{"formula": "InGaZnO₄ with an amorphous structure", "case": "O atom (bonded to 3 In and 1 Zn; 2.83 Å from the defect) at an O vacancy holding one H (charge +1; as H on metal; the missing O was bonded to 2 In and 2 Zn; nearest metals Zn at 1.9 Å, In at 2.0 Å, In at 2.4 Å, Zn at 2.5 Å and Zn at 3.8 Å)", "xc": "r2SCAN", "remark": "not checked against measurements; a learned potential made the glass; without the cell's charged background, about 0.2 eV higher per unit of positive charge; with the core hole its sign may differ", "initial-state O 1s core-level binding energy shift relative to the O average in the defect-free film [eV]": -0.24, "initial-state O 1s core-level binding energy shift relative to the same atom in the defect-free structure [eV]": 0.24}
{"formula": "Pd on Mo's site in free-standing monolayer 2H-MoS2", "xc": "rev-vdW-DF2", "remark": "such values missed their lab check", "transition level ε(0/-1) measured from the VBM [eV]": 1.21, "transition level ε(0/-1) measured down from the CBM [eV]": 0.52, "position of the 0/-1 defect transition level relative to E_vac [eV]": -4.95, "transition level ε(-1/-2) measured from the VBM [eV]": 2.29, "transition level ε(-1/-2) measured down from the CBM [eV]": -0.56, "position of the -1/-2 defect transition level relative to E_vac [eV]": -3.87}
{"formula": "t-phase Hf₀.₅Zr₀.₅O₂ (P42/nmc) with 3.12% Mg (cation-site basis) and 1.56% compensating O vacancies (O-site basis)", "case": "clamped to the polar phase's (001) plane at -3% biaxial strain, in its own lowest orientation, one quasi-random Zr16Hf15MgO63 cell", "xc": "LDA", "remark": "not checked against measurements", "shortest edge length of the pseudo-cubic unit cell [Å]": 4.846, "intermediate-length cell edge in the pseudocubic setting [Å]": 5.032, "longest pseudocubic lattice parameter [Å]": 5.137}
{"formula": "gaseous SiH4", "case": "10 Pa in 100 Pa of N2", "xc": "unimolecular rate theory on r²SCAN-D4//PBE0-D3(BJ)", "remark": "the same calculation in ωB97M-V missed its lab check on main-group rates", "log10 of the total unimolecular decomposition rate constant in s⁻¹ at 100 °C, one-step channels": -22.5, "log10 of the total unimolecular decomposition rate constant in s⁻¹ at 200 °C, one-step channels": -15.2, "log10 of the total unimolecular decomposition rate constant in s⁻¹ at 300 °C, one-step channels": -10.5, "log10 of the total unimolecular decomposition rate constant in s⁻¹ at 400 °C, one-step channels": -7.2, "temperature needed for one-step unimolecular decomposition at a total rate of 0.01 s⁻¹ [°C]": 665}
{"formula": "gas-phase reaction SbCl2(NCO) → SbCl2 + NCO", "xc": "r²SCAN-D4//PBE0-D3(BJ)", "remark": "not checked against measurements", "BDE at 298 K [kJ/mol]": 316.7}
{"formula": "Al(111) (clean surface)", "case": "C atom (in CO; bonded to O, and to Al of the surface) of the adsorbed product of the step Mo(CO)6 → Mo(CO)5* + CO*, coverage 0.91 per nm²", "xc": "r²SCAN on r²SCAN+rVV10 geometries", "remark": "the product may have lower forms", "ground-state partial charge on C from Bader analysis [e]": 0.66, "Bader charge on core-ionised C, counting the hole's positive charge [e]": 0.00, "Bader electrons gained by the adsorbate upon core-hole creation (overestimates the charge transfer)": 1.11}
{"formula": "copper dialuminide (CuAl₂)", "sg": "I4/mcm", "case": "vacancy-assisted Ni migration, on Al's site, paired with a vacancy of Al", "xc": "RPBE on r²SCAN geometries", "remark": "the same calculation in r2SCAN missed its lab check", "Ea for diffusion at constant cv [eV]": 0.57}
{"formula": "Ru(C₂H₅)Cl(CO)₃ adsorbed on the Ru (0001) facet", "xc": "rev-vdW-DF2", "remark": "a ligand is bound by another atom than usual", "adsorbate net charge from Bader charge analysis [e]": -1.09, "ΔΦ (after minus before adsorption) at one adsorbate per 1.59 nm² [eV]": 0.16, "wavenumber of the stiffest harmonic adsorbate mode [cm-1]": 3036}
{"formula": "(101̄6) twin in WC-type TaN", "xc": "r2SCAN", "remark": "not checked against measurements", "work of separation W_sep to relaxed, clean crystal surfaces [J/m²]": 5.06, "energy per unit area to cleave the defect-free crystal along the boundary planes [J/m²]": 7.73}
{"formula": "amorphous TiO2 with 4.1 OH per nm²", "case": "reaction O-H* + HfCl4 → O-HfCl3* + HCl at a full inhibitor layer of 3-hexyne (bound by hexyne + H* → C6H11*; 2.7 per nm²), less one molecule per cell,, 1.46 nm² cell", "xc": "optB88-vdW//r²SCAN+rVV10", "remark": "not checked against measurements; an unconfirmed saddle; one patch of a glass that a learned potential made", "ΔE‡ relative to the separated reactants [eV]": -1.30, "transition-state energy relative to the adsorbed state [eV]": 0.85, "ΔETS, inhibited minus uninhibited surface, each at its best site [eV]": 0.08}
{"formula": "gaseous Si(OH)(OMe)2⁺", "case": "singlet, cation of: hydroxodimethoxosilicon", "xc": "ωB97X-D3(BJ)", "shortest Si–O bond length (central atom to ligand) [Å]": 1.556, "maximum centre-to-ligand Si–O distance [Å]": 1.575, "smallest O–Si–O bond angle [°]": 119, "widest O–Si–O angle [°]": 121}
{"formula": "Cu₃AsS₄", "sg": "P4̄3m", "case": "r2SCAN structure", "xc": "r²SCAN + Boltzmann transport with a constant relaxation time", "remark": "this method missed its lab check on Hall coefficients for a constant mean free path; the mean Hall coefficient's sign depends on the scattering that is assumed", "low-field ordinary Hall constant at 295 K (positive if hole-like) [×10⁻¹⁰ m³/C]": -4.78}